DFT results

MACE-MPA-0 (machine-learned potential) predicts that a neutral Ge vacancy in AgGeTaO5 (C2/c) (32-atom cell, from the pure elements) has a defect formation energy of 7.4 eV.